Calculated properties

1. cubic perovskite calcium tin oxide: AM05 (remark: without LO-TO splitting) highest Γ-point phonon frequency 732 1/cm